DFT results

According to r²SCAN, VZr3Ti2N6 (P-3m1) has a density of 6.557 g/cm³, a mean distance to the nearest neighbour of 2.174 Å, a lattice constant a of 3.125 Å, a lattice constant c of 15.10 Å and a mean distance from the V site to its 6 nearest neighbours of 2.134 Å.

According to r²SCAN, monoclinic Co2Ni4Pt3 (C2/m) has a density of 13.79 g/cm³, a mean distance to the nearest neighbour of 2.476 Å, a lattice constant a of 4.594 Å, a lattice constant b of 7.905 Å, a lattice constant c of 6.222 Å and a β of the conventional cell of 90.58 °.

According to r²SCAN, tetragonal CaLiSb (I4/mmm) has a density of 3.541 g/cm³, a mean distance to the nearest neighbour of 3.069 Å, a lattice constant a of 4.418 Å, a lattice constant c of 16.21 Å and a mean distance from the Sb site to its 9 nearest neighbours of 3.126 Å.

According to r²SCAN, PbCd2SSe2 (P-3m1) has a density of 7.146 g/cm³, a mean distance to the nearest neighbour of 2.851 Å, a lattice constant a of 4.075 Å, a lattice constant c of 10.05 Å and a mean distance from the Cd site to its 6 nearest neighbours of 2.816 Å.

At the PBEsol level, trigonal PbHgSnS3 (P3m1) shows a density of 7.459 g/cm³, a mean distance to the nearest neighbour of 2.821 Å, a lattice constant a of 4.059 Å, a lattice constant c of 9.714 Å and a mean distance from the Hg site to its 6 nearest neighbours of 2.774 Å.

At the r²SCAN level, cubic Mn3ZnC (Pm-3m) ((110) plane strained biaxially by -2.4%) shows a density of 6.658 g/cm³, a mean distance to the nearest neighbour of 2.112 Å, a shortest distance from C to its first shell of neighbours of 1.936 Å, a longest distance from C to its first shell of neighbours of 1.976 Å and a strain normal to the (110) plane of 1.607 %.

At the r²SCAN level, tetragonal GaAlNAs (P-4m2) shows a density of 4.807 g/cm³, a mean distance to the nearest neighbour of 2.106 Å, a lattice constant a of 3.570 Å, a lattice constant c of 10.06 Å and a mean distance from the As site to its 4 nearest neighbours of 2.363 Å.

At the r²SCAN level, tetragonal TaGeSi (I4mm) shows a density of 10.19 g/cm³, a mean distance to the nearest neighbour of 2.718 Å, a lattice constant a of 3.326 Å, a lattice constant c of 8.296 Å and a mean distance from the Ta site to its 12 nearest neighbours of 2.833 Å.

According to HSE06+D3, trigonal Mg2Sc2S2Se3 (P-3m1) has a density of 3.292 g/cm³, a mean distance to the nearest neighbour of 2.506 Å, a lattice constant a of 3.983 Å, a lattice constant c of 16.14 Å and a mean distance from the Sc site to its 4 nearest neighbours of 2.519 Å.

According to HSE06, tetragonal GeO2 (germanium dioxide) (I-4m2) has a density of 3.289 g/cm³, a mean distance to the nearest neighbour of 1.738 Å, a lattice constant a of 9.081 Å, a lattice constant c of 5.124 Å and a mean distance from Ge to its 4 nearest neighbours of 1.740 Å. In the lab, GeO2 (α, tetragonal, P42/mnm) shows a density of 6.239 g/cm³ (293 K).

At the r²SCAN level, Sc3HfZr2Ru6 (Immm) shows a density of 9.152 g/cm³, a mean distance to the nearest neighbour of 2.780 Å, a lattice constant a of 4.554 Å, a lattice constant b of 6.431 Å, a lattice constant c of 13.66 Å and a mean distance from Zr to its 8 nearest neighbours of 2.789 Å.

At the r²SCAN level, rhombohedral ScAsS3 (R3c) shows a density of 2.967 g/cm³, a mean distance to the nearest neighbour of 2.349 Å, a lattice constant a of 6.657 Å, a lattice constant c of 18.91 Å and a mean distance from the As site to its 6 nearest neighbours of 2.740 Å.

At the r²SCAN level, monoclinic Ta4CO (C2/m) shows a density of 15.25 g/cm³, a mean distance to the nearest neighbour of 2.177 Å, a lattice constant a of 11.19 Å, a lattice constant b of 3.085 Å, a lattice constant c of 5.329 Å and a β of the conventional cell of 117.2 °.

According to r²SCAN, orthorhombic SrScInO4 (Cmc2_1) has a density of 5.679 g/cm³, a mean distance to the nearest neighbour of 2.160 Å, a lattice constant a of 3.227 Å, a lattice constant b of 10.56 Å, a lattice constant c of 10.69 Å and a mean distance from Sc to its 6 nearest neighbours of 2.155 Å.

At the r²SCAN level, monoclinic BaO2 (barium peroxide) (C2/m) shows a density of 5.651 g/cm³, a lattice constant a of 7.845 Å, a lattice constant b of 3.809 Å, a β of the conventional cell of 119.0 ° and a mean distance from the Ba site to its 8 nearest neighbours of 2.767 Å. Experiment gives BaO2 (tetragonal, I4/mmm) a density of 5.43 g/cm³.

According to PBEsol, monoclinic LaAs2 (lanthanum diarsenide) (P2_1/m) has a density of 6.815 g/cm³, a mean distance to the nearest neighbour of 2.854 Å, a lattice constant a of 4.140 Å, a lattice constant b of 4.131 Å, a lattice constant c of 8.477 Å and a β of the conventional cell of 104.0 °. Experimentally, LaAs2 (high-temperature LaAs2 type (above 750 C), C2/c) has a density of 6.389 g/cm³ (B2/b setting, gamma = 135.16 deg, X-ray diffraction).